DFT results

When LaMg2P2 (P-3m1) is calculated with GGA-PBEsol, the crystallographic density Dx is 3.81 g/cm^3, the formation energy with respect to competing phases is -49 meV per atom and the density of states at the Fermi energy is 0.34 per eV per atom. We ran r²SCAN+rVV10 on Cu3SbSe4 (I-42m) and found that its compression modulus is 69 GPa. When Ba4Ta25O40 (P2/m, monoclinic) is calculated with r²SCAN, the shear modulus μ is 97 GPa and the Young's modulus is 249 GPa. We ran LDA on a (210) slab of InSb2Te (P4/mmm, tetragonal) and found that its workfunction is 4.5 eV.